Calculated properties

Q: What does r2SCAN give for a Sr–C defect pair (Sr_Hf–C_O) in monoclinic HfO2 (P2_1/c, #14) (charge +2, on the O site with 3 Hf at 2.04 to 2.14 Å, atom: Sr with 7 O at 2.27 to 3.00 Å, part of the defect)?
A: The Sr Bader charge q (ground state) is 1.60 e.